{"compound": "cubic antiperovskite Ca3SnO", "method": "r²SCAN+rVV10", "surface energy of the most stable (001) termination [J m-2]": 1.13}
{"compound": "tetragonal ordered ZnGe0.5Si0.5P2", "space_group": "#82", "method": "r²SCAN+rVV10", "surface energy of the most stable (001) termination [J m-2]": 0.98}
{"compound": "Hf2Nb3C2", "space_group": "I4/mmm", "system": "face: (0 0 1)", "method": "DFT (r2SCAN)", "surface energy of the most stable (001) termination [J m-2]": 2.10, "work function of the most stable (001) termination [eV]": 3.29}
{"compound": "Hf2AlN MAX phase", "system": "face: (0 0 1)", "method": "r²SCAN+rVV10", "surface energy of the most stable (001) termination [J m-2]": 2.29, "work function of the most stable (001) termination [eV]": 4.07}
{"compound": "monoclinic Li5Mo7N12", "space_group": "#12", "system": "face: (0 0 1)", "method": "DFT (r2SCAN)", "surface energy of the most stable (001) termination [J m-2]": 0.23}